First-principles data

crystal; system; method; remark; band composition (share of the assigned motion) [%]
dried amorphous SiO2, with strained, exposed Si and 1.4 free OH per nm²; "band of the bend of OH bonded to Si (mixed with the Si-O stretch of OH bonded to Si; one mode per cell) at the reacting site before the step O-H* + HfCl4 → O-HfCl3* + HCl, 1.5 nm² cell"; r²SCAN+rVV10; one small patch, and a learned potential made the glass; 62
Si(100)-(2×1), with one H on each dimer atom; "band of the scissor of CH2 bonded to C and N (mixed with the antisymmetric deformation of CH3 bonded to C; one mode per cell) at the reacting site after the step Si-H* + Hf(NEtMe)4 → Si-NEtMe* + HfH(NEtMe)3, 1.2 nm² cell"; r²SCAN+rVV10; the product may have lower forms; 65
β-Si₃N₄(0001) functionalized with NH₂ at 6.0/nm² and NH at 6.0/nm²; "band of the wag of NH2 bonded to Hf and Si (the lower in wavenumber of 2 such; one mode per cell) at the reacting site after the step N-HfCl3* + NH3 → N-HfCl2(NH2)* + HCl (earlier: HfCl4 binds at N-H and loses Cl as HCl), simulation cell of 1.5 nm²"; r²SCAN+rVV10; the product may have lower forms; 69
clean (-111) surface of HfO₂ in the monoclinic phase; "band of the rock of CH3 bonded to Si (the highest in wavenumber of 3 such; 3 modes per cell) at the reacting site after the step SiMe3(NMe2) → SiMe3* + NMe2*, simulation cell of 1.3 nm²"; r²SCAN+rVV10; the product may have lower forms; 70
pristine Ru(0001); "band of the skeletal bend at Mo bonded to five F and three Ru (mixed with the skeletal bend at Ru bonded to F and 9 Ru; Ru-F stretch of F bonded to Mo and Ru; 5 modes per cell) at the reacting site after the step MoF6 → MoF5* + F*, simulation cell of 1.0 nm²"; r²SCAN+rVV10; the product may have lower forms; 38
hydroxylated α-Al2O3(0001), with 15.3 bridging OH per nm²; "band of the antisymmetric Mo-F stretch of F bonded to Mo (mixed with the bend of OH bonded to two Al; the higher in wavenumber of 2 such; one mode per cell) at the reacting site after the step O-H* + MoF6 → O-MoF5* + HF, 1.4 nm² cell"; r²SCAN+rVV10; "the product may have lower forms; less sure, as it couples to atoms that were held"; 67
AlN(0001), with OH on three in four of the top Al atoms and H2O on the rest; "band of the wag of OH2 bonded to Al (the higher in wavenumber of 2 such; 2 modes per cell), 1.0 nm² cell"; r²SCAN+rVV10; "the slab has an unscreened polarization field; noisy force constants"; 71
hydroxylated bixbyite-phase In₂O₃(111) with 3.4 × 10¹⁴ bridging OH per cm²; "band of the antisymmetric Hf-Cl stretch of Cl bonded to Hf (mixed with the skeletal bend at In bonded to six O; the higher in wavenumber of 2 such; one mode per cell) at the reacting site after the step O-H* + HfCl4 → O-HfCl3* + HCl, simulation cell of 1.8 nm²"; r²SCAN+rVV10; "the product may have lower forms; less sure, as it couples to atoms that were held"; 43